DFT results

According to PBE0-D3(BJ)//ωB97X-D3(BJ), gaseous VCl3(NiPr2) (name: trichloro(diisopropylamido)vanadium) (remark: not checked against measurements) has an IP_vert of 8.27 eV, an EA_vert of 2.26 eV, an electron affinity (adiabatic) of 2.78 eV and an anion vertical electron detachment energy (VEDE) of 3.11 eV.
At the RPBE on rescaled rev-vdW-DF2 geometries level, a subsurface F interstitial at the Mo(321) stepped surface (the most weakly bound atom of an adsorbed layer of 10.8 F atoms/nm² (6 per cell), with the others left on the surface, most stable site up to 2.15 Å deep) (remark: the same calculation in rev-vdW-DF2 missed its lab check on pure metals) shows an energy relative to the F adatom of 4.78 eV.
According to r2SCAN+rVV10, the band of the rock of CH3 bonded to N (mixed with the antisymmetric N-C stretch of CH3 bonded to N; the 3rd highest in wavenumber of 4 such; one mode per cell) at the reacting site after the step Hf(NMe2)4 → Hf(NMe2)3* + NMe2* on clean Ru(0001) (1.0 nm² cell) (remark: such values missed their lab check in r2SCAN+rVV10; the product may have lower forms) has a harmonic frequency of 1035 cm-1 and a harmonic frequency ω of the deuterated analog (D for H) of 806 cm-1.
At the r2SCAN level, a S–Mg defect pair (S_C–Mg_Si) in 4H-silicon carbide (in its lowest form at each charge) (remark: not checked against measurements) shows a defect relaxation volume in charge state +1 at EF = E_VBM of 15.5 Å^3, a ΔV_rel (q = +1, EF = EC) of 15.9 Å^3, a gradient of formation energy against tensile biaxial strain, (001) plane, charge +1, p-type limit (EF at VBM) of -499 meV/%, a strain sensitivity of the defect formation energy under [100] uniaxial tensile stress, signed minimum over orientations (q = +1, Fermi level at VBM) of -238 meV/% and a strain coefficient of the formation energy (tension positive) for uniaxial loading along [100] with free lateral relaxation, most positive over orientations, charge +1, Fermi level at EV of -180 meV/%.
According to r2SCAN+rVV10 on r2SCAN geometries, a single Ag impurity in porous organosilicate glass (SiCOH) with methyl groups numbering two-thirds of the Si atoms (mean over cells' lowest sites) (remark: not checked against measurements; the glass is a bond-switching model) has a (+/0) thermodynamic transition level above the valence band edge of 3.70 eV and a (0/-) thermodynamic transition level above the valence band edge of 4.62 eV.
At the PBEsol ΔSCF on r2SCAN geometries level, a H–Y defect pair (H_i–Y_Hf) in hafnon (hafnium silicate) (charge 0, atom: O with 1 H at 0.99 Å, 1 Si at 1.69 Å, 1 Y at 2.35 Å and 1 Hf at 2.42 Å, 1.0 Å from the defect) (remark: such values missed their lab check) shows a ΔEB(O 1s) relative to the perfect crystal of 2.23 eV.
At the r2SCAN-D4/SMD//B3LYP-D4 level, acid-mediated (H3O⁺) hydrolytic rupture of the Ge–O bond in the oxidized-SiGe model compound Ge(OH)3-OSiH3 in water (4 further explicit waters, etchant at 1 mol/L, associative path) (remark: this method missed its lab check; probably too high, as the hydronium must stay beside the bond) shows a maximum Gibbs energy rise from the reactants or any minimum to a later transition state at 25 °C of 45.6 kJ/mol and a log10(k_Eyring/s⁻¹) per bond at 25 °C with 1 mol/L etchant of 4.8.
At the r2SCAN level, GaSb:Si (F-43m, [Si] = 1.1×10²¹ cm⁻³, 6.25% of the Ga sublattice) (periodic array of neutral dopants, at the undoped r2SCAN+rVV10 lattice) (remark: not checked against measurements; rough, as the carriers share unlike valleys) shows a calculated strain-only band gap change ΔEg on doping of -0.042 eV.
According to PBEsol, the P21/c monoclinic phase of Hf0.5Zr0.5O2 with Ca dopants on 3.12% of cation sites and W co-dopants on 3.12% (stress-free, one quasi-random Hf15Zr15CaWO64 cell) (remark: not checked against measurements) has a direction-averaged optical permittivity of 5.19.
According to r2SCAN molecular dynamics, one impact of a neutral 25 eV Ar atom on reconstructed bare β-Si3N4(0001) (incident along the normal, on a line that passes 0.67 Å from N 0.5 Å below the top and 1.64 Å from Si 0.9 Å below the top, slab at 0 K) (remark: one trajectory, not a mean) has an E_kin of the remaining atoms at the final time step (312 fs) of 4.59 eV, a final ΔE_pot (t = 312 fs) of 4.80 eV and an energy extracted by the damping forces emulating the rest of the solid over the whole 312 fs run of 12.41 eV.
At the rev-vdW-DF2 level, the band of the bend of OH bonded to two Zn (mixed with the bend of OH bonded to Ga; bend of OH bonded to Al and Zn; the higher in wavenumber of 2 such; one mode per cell) at the reacting site after the step O-AlCl2* + H2O → O-AlCl(OH)* + HCl (earlier: AlCl3 monomer binds at O-H and loses Cl as HCl) on amorphous InGaZnO4 surface carrying 6.9 × 10¹⁴ OH/cm² (1.2 nm² cell) (remark: such values missed their lab check in r2SCAN+rVV10; one small patch, and a learned potential made the glass; the product may have lower forms) shows a harmonic frequency of 853 cm-1.
At the r2SCAN ΔSCF on r2SCAN+rVV10 geometries level, an O atom (bonded to C, and to Al of the surface) of intact adsorbed HCHO on clean α-Al2O3(0001) surface (coverage 0.73 per nm²) shows a binding energy Eb of the oxygen 1s level with respect to the vacuum level of the surface without adsorbates (calibrated to one measured line) of 536.17 eV, an O 1s chemical shift referenced to the substrate's own O 1s line of 0.83 eV, an initial-state contribution to the O 1s core-level shift relative to the substrate peak of -0.03 eV and a final-state contribution to the O 1s core-level shift relative to the substrate peak of 0.86 eV.